Calculated properties

| compound | space group | method | result |
|---|---|---|---|
| orthorhombic PdPt6Zn5 | Immm | r²SCAN | nearest neighbours (Pt–Zn) 2.61 Å; nearest neighbours (Pd–Zn) 2.73 Å |
| tetragonal Ni4IrPd | P4/mmm | r²SCAN | nearest neighbours (Ni–Ni) 2.46 Å; nearest neighbours (Ni–Ir) 2.59 Å; nearest neighbours (Pd–Pd) 2.62 Å |
| Cs4Cu3F10 | C2/m | r2SCAN+U | nearest neighbours (Cu–F) 1.86 Å; nearest neighbours (Cs–F) 3.02 Å |
| orthorhombic Sc(TeO3)Cl | Pnma | r²SCAN | nearest neighbours (Te–O) 1.85 Å; nearest neighbours (Sc–O) 2.02 Å; nearest neighbours (Sc–Cl) 2.65 Å |
| triclinic C18H20N2Se2 | P-1 | r2SCAN+rVV10 | nearest neighbours (C–H) 1.08 Å; nearest neighbours (C–N) 1.27 Å; nearest neighbours (C–C) 1.38 Å; nearest neighbours (C–Se) 1.90 Å |
| hexagonal Nb4AlC2As | P-6m2 | r²SCAN | nearest neighbours (Nb–C) 2.19 Å; nearest neighbours (Nb–As) 2.65 Å; nearest neighbours (Nb–Al) 2.87 Å |
| hexagonal Sr5Cr3O12F | P63 | r2SCAN+U | nearest neighbours (Cr–O) 1.69 Å; nearest neighbours (Sr–F) 2.44 Å; nearest neighbours (Sr–O) 2.51 Å |
| monoclinic K3CoBr6 | P21/c | r2SCAN+U+rVV10 | nearest neighbours (Co–Br) 2.53 Å; nearest neighbours (K–Br) 3.14 Å |
| rhombohedral CaMg3Zn8 | R3m | r²SCAN | nearest neighbours (Zn–Zn) 2.58 Å; nearest neighbours (Mg–Zn) 3.00 Å; nearest neighbours (Ca–Zn) 3.07 Å |
| orthorhombic Sr4N2Cl5 | Immm | r2SCAN+rVV10 | nearest neighbours (N–N) 1.34 Å; nearest neighbours (Sr–N) 2.47 Å; nearest neighbours (Sr–Cl) 2.91 Å |
| monoclinic TiS2I2 | C2/m | r2SCAN+rVV10 | nearest neighbours (S–S) 2.03 Å; nearest neighbours (Ti–S) 2.45 Å; nearest neighbours (Ti–I) 2.83 Å |
| monoclinic Hg2Tl6SeS2 | C2/m | r2SCAN+rVV10 | nearest neighbours (Tl–S) 2.89 Å; nearest neighbours (Tl–Se) 3.01 Å; nearest neighbours (Hg–Tl) 3.18 Å |
| orthorhombic YCuSnSe2S | Cmcm | r²SCAN | nearest neighbours (Cu–S) 2.38 Å; nearest neighbours (Cu–Se) 2.45 Å; nearest neighbours (Y–S) 2.75 Å; nearest neighbours (Sn–S) 3.04 Å |
| CaPd6Zn5 | Cmmm | r²SCAN | nearest neighbours (Pd–Zn) 2.60 Å; nearest neighbours (Ca–Pd) 2.81 Å |
| La2GeSb4 | P-4m2 | r2SCAN+rVV10 | nearest neighbours (Ge–Sb) 2.85 Å; nearest neighbours (Sb–Sb) 3.09 Å; nearest neighbours (La–Sb) 3.30 Å |
| tetragonal SrMnFeAs2 | I-4m2 | r²SCAN | nearest neighbours (Fe–As) 2.49 Å; nearest neighbours (Mn–As) 2.49 Å; nearest neighbours (Sr–As) 3.34 Å |